Q: What does r2SCAN+rVV10 give for hexagonal intermetallic NdAgSn in P6₃mc?
A: The volumetric mass density is 8.23 g/cm^3, the signed distance to the hull of all other phases (positive above) is -62 meV per atom and the electronic DOS g(EF) is 0.13 per eV per atom.

Q: What does r2SCAN give for triclinic Sr₄Sn₁₁MoO₁₆ (strontium tin molybdenum oxide) in P1?
A: The volumetric mass density is 5.72 g/cm^3 and the cohesive energy (E_coh) is 4.68 eV per atom.

Q: What does r2SCAN give for monoclinic PtSn₇W₈O₃₂ (platinum tin tungsten oxide) in C2?
A: The volumetric mass density is 7.60 g/cm^3, the signed distance to the hull of all other phases (positive above) is 106 meV per atom and the cohesive energy (E_coh) is 5.76 eV per atom.

Q: What does r2SCAN give for orthorhombic TaNb₃C₄ (tantalum niobium carbide) in Cmmm?
A: The volumetric mass density is 9.39 g/cm^3, the signed distance to the hull of all other phases (positive above) is 12 meV per atom, the cohesive energy (E_coh) is 7.85 eV per atom and the electronic DOS g(EF) is 0.33 per eV per atom.

Task: estimate the r2SCAN result for orthorhombic Ni₄Ta₂O₉ (nickel tantalum oxide) in Pbcn.
Answer: volumetric mass density 7.79 g/cm^3, signed distance to the hull of all other phases (positive above) 14 meV per atom and cohesive energy (E_coh) 6.08 eV per atom

Q: What does r2SCAN give for Ba2HoSbO6 in Fm-3m?
A: The volumetric mass density is 7.34 g/cm^3 and the signed distance to the hull of all other phases (positive above) is -115 meV per atom.

Task: estimate the r2SCAN result for Sr2CaUO6 in P21/c.
Answer: volumetric mass density 5.98 g/cm^3, signed distance to the hull of all other phases (positive above) -18 meV per atom and cohesive energy (E_coh) 6.21 eV per atom

Task: estimate the r2SCAN result for Hf5CSb3 in P63/mcm.
Answer: volumetric mass density 12.17 g/cm^3, signed distance to the hull of all other phases (positive above) 52 meV per atom, cohesive energy (E_coh) 5.89 eV per atom and electronic DOS g(EF) 0.67 per eV per atom

Q: What does r2SCAN+rVV10 give for cubic Mo₃Ni₃N (molybdenum nickel nitride) in Fd3̄m?
A: The volumetric mass density is 9.74 g/cm^3, the signed distance to the hull of all other phases (positive above) is 35 meV per atom, the cohesive energy (E_coh) is 5.58 eV per atom and the electronic DOS g(EF) is 0.82 per eV per atom.

Q: What does r2SCAN give for orthorhombic intermetallic Sc₄Co₃Pt in Pmmm?
A: The volumetric mass density is 7.09 g/cm^3, the signed distance to the hull of all other phases (positive above) is 9 meV per atom, the cohesive energy (E_coh) is 5.08 eV per atom and the electronic DOS g(EF) is 0.34 per eV per atom.

Task: estimate the r2SCAN+rVV10 result for trigonal intermetallic Ca₂Zn₆Al in P3̄m1.
Answer: volumetric mass density 5.06 g/cm^3, signed distance to the hull of all other phases (positive above) 45 meV per atom, cohesive energy (E_coh) 2.28 eV per atom and electronic DOS g(EF) 0.37 per eV per atom

Q: What does r2SCAN give for trigonal KNbTeO₆ in P3̄1c?
A: The volumetric mass density is 4.13 g/cm^3, the signed distance to the hull of all other phases (positive above) is 60 meV per atom and the cohesive energy (E_coh) is 4.94 eV per atom.

Q: What does r2SCAN give for rhombohedral intermetallic NbW₄ in R3̄m?
A: The volumetric mass density is 16.95 g/cm^3, the signed distance to the hull of all other phases (positive above) is 2 meV per atom, the cohesive energy (E_coh) is 7.72 eV per atom and the electronic DOS g(EF) is 0.37 per eV per atom.

Q: What does r2SCAN give for tetragonal intermetallic Ti₂VIn in P4/mmm?
A: The volumetric mass density is 6.24 g/cm^3, the signed distance to the hull of all other phases (positive above) is -21 meV per atom, the cohesive energy (E_coh) is 4.30 eV per atom and the electronic DOS g(EF) is 0.67 per eV per atom.

Q: What does r2SCAN give for tetragonal Pr₂VSbO₈ in I4̄m2?
A: The volumetric mass density is 5.17 g/cm^3 and the signed distance to the hull of all other phases (positive above) is 77 meV per atom.

Task: estimate the r2SCAN result for hexagonal Ti₂CBi in P6₃/mmc.
Answer: volumetric mass density 8.27 g/cm^3, signed distance to the hull of all other phases (positive above) 61 meV per atom, cohesive energy (E_coh) 5.43 eV per atom and electronic DOS g(EF) 0.75 per eV per atom